Calculated properties

1. SrSiN2 (space group P21/c), C on N's site, site 4e at 0.28 0.73 0.12: r2SCAN with HSE06 band edges (0/+1) thermodynamic transition level above the valence band edge 0.54 eV, (0/+1) thermodynamic transition level below the conduction band edge 3.53 eV, (-1/0) thermodynamic transition level above the valence band edge 1.54 eV, (-1/0) thermodynamic transition level below the conduction band edge 2.53 eV
2. strontium vanadate fluorapatite (Sr5V3O12F), chlorine on the oxygen site (Cl_O), Wyck. 12i, x/a = 0.09, y/b = 0.34, z/c = 0.57: HSE06 (0/+1) thermodynamic transition level above the valence band edge 3.31 eV, (0/+1) thermodynamic transition level below the conduction band edge 2.36 eV
3. HfO2 (space group Pca21), Sr on Hf's site next to Y on Hf's site: PBE0 (remark: the host may rearrange around Sr_Hf–Y_Hf(+2); the host may rearrange around Sr_Hf–Y_Hf(+1)) (+1/+2) thermodynamic transition level above the valence band edge 0.79 eV
4. BaAl2Te4 (space group #125), hydrogen interstitial (H_i): DD-RSH-CAM (-1/+1) thermodynamic transition level above the valence band edge 1.74 eV, (-1/+1) thermodynamic transition level below the conduction band edge 0.86 eV
5. Ge4Se3S (space group #2), arsenic on the germanium site (As_Ge), Wyck. 2i, x/a = 0.24, y/b = 0.87, z/c = 0.38: HSE06 (-1/+1) thermodynamic transition level above the valence band edge 0.92 eV, (-1/+1) thermodynamic transition level below the conduction band edge 0.54 eV
6. GeTa2O6 (space group #9), oxygen vacancy defect (Vac_O), Wyckoff position 4a (0.42, 0.42, 0.08): r2SCAN with HSE06 band edges (+1/+2) thermodynamic transition level above the valence band edge 2.10 eV, (+1/+2) thermodynamic transition level below the conduction band edge 1.20 eV, (0/+1) thermodynamic transition level above the valence band edge 2.23 eV, (0/+1) thermodynamic transition level below the conduction band edge 1.06 eV
7. rhombohedral perovskite BiAlO3, bismuth self-interstitial (Bi_i): r2SCAN with HSE06 band edges (remark: further charges may be stable) (+1/+3) thermodynamic transition level above the valence band edge 3.10 eV, (+1/+3) thermodynamic transition level below the conduction band edge 1.04 eV, (-1/+1) thermodynamic transition level above the valence band edge 3.51 eV, (-1/+1) thermodynamic transition level below the conduction band edge 0.63 eV
8. BaB2Se4 (space group #9), hydrogen interstitial (H_i): r2SCAN+rVV10 with HSE06 band edges (remark: further charges may be stable) (-1/+1) thermodynamic transition level above the valence band edge 1.02 eV, (-1/+1) thermodynamic transition level below the conduction band edge 1.91 eV
9. tetradymite-type Bi2Te2Se (space group #166), hydrogen interstitial (H_i): DD-RSH-CAM (0/+1) thermodynamic transition level above the valence band edge 0.58 eV, (0/+1) thermodynamic transition level below the conduction band edge 0.00 eV
10. Ba2Hf3O8 (space group #12), hafnium vacancy defect (Vac_Hf), Wyck. 4h, x/a = 0, y/b = 0.26, z/c = 0.5: HSE06 (remark: further charges may be stable) (+3/+4) thermodynamic transition level above the valence band edge 0.16 eV, (+3/+4) thermodynamic transition level below the conduction band edge 5.54 eV, (+2/+3) thermodynamic transition level above the valence band edge 0.65 eV, (+2/+3) thermodynamic transition level below the conduction band edge 5.05 eV, (+1/+2) thermodynamic transition level above the valence band edge 1.24 eV, (+1/+2) thermodynamic transition level below the conduction band edge 4.46 eV
11. Bi6SeO12 (space group #148), tin on the bismuth site (Sn_Bi): HSE06 (0/+1) thermodynamic transition level above the valence band edge 2.01 eV, (0/+1) thermodynamic transition level below the conduction band edge 1.02 eV, (-1/0) thermodynamic transition level above the valence band edge 2.70 eV, (-1/0) thermodynamic transition level below the conduction band edge 0.33 eV
12. Tb3CuSiSe7 (space group #173), selenium vacancy defect (Vac_Se), crystallographic site 6c, frac. coords. [0.1, 0.58, 0.74]: r2SCAN with HSE06 band edges (remark: further charges may be stable; 4f levels left out) (0/+2) thermodynamic transition level above the valence band edge 0.89 eV, (0/+2) thermodynamic transition level below the conduction band edge 1.47 eV